Simulation summary

gaseous CuClBr⁺, singlet, rearranged, cation of: bromochlorocopper; ωB97X-D3(BJ); zero-point vibrational energy 0.046 eV
gaseous TiF4(thf), name: tetrafluoro(tetrahydrofuran)titanium; ωB97X-D3(BJ); zero-point vibrational energy 3.536 eV